Computed values

Crystal & Case & Functional & Remark & Total ionisation cross section σ$_{ion}$ for 10 eV electrons [Å²] & Total ionisation cross section σ$_{ion}$ for 12 eV electrons [Å²] & Total ionisation cross section σ$_{ion}$ for 15 eV electrons [Å²] & Total ionisation cross section σ$_{ion}$ for 20 eV electrons [Å²] & Total ionisation cross section σ$_{ion}$ for 30 eV electrons [Å²] & Total ionisation cross section σ$_{ion}$ for 50 eV electrons [Å²] \\
\hline
gaseous SiF3(NEt2) & name: (diethylamino)trifluorosilane & binary-encounter-Bethe (BEB) theory on G0W0 levels//ωB97X-D3(BJ) & not checked against measurements & 0.0504 & 0.288 & 1.19 & 4.61 & 10.8 & 16.6 \\
gaseous SiHBr2 & name: dibromosilyl radical & binary-encounter-Bethe (BEB) theory on G0W0 levels//ωB97X-D3(BJ) & not checked against measurements & 0.134 & 0.688 & 2.76 & 5.99 & 9.84 & 12.2 \\
gaseous AsClBr & name: bromochloroarsenic & binary-encounter-Bethe (BEB) theory on G0W0 levels//ωB97X-D3(BJ) & not checked against measurements & 0.149 & 0.694 & 2.60 & 5.60 & 9.26 & 11.6 \\